Calculated properties

one W atom on free-standing monolayer 1H-MoS2 with Re in place of one Mo by r²SCAN+rVV10 (remark: this method missed its lab check) -> transition-state energy relative to the isolated atom, for passage through the sheet -1.95 eV, transition-state energy for passing through the sheet, relative to bulk W 6.41 eV, saddle-point energy for permeation through the sheet, relative to an adatom on the pristine sheet -0.02 eV